Computed values

## Sr2In2S3 (I213)
r2SCAN+rVV10 results
shear modulus: 16 GPa
Young's modulus: 42 GPa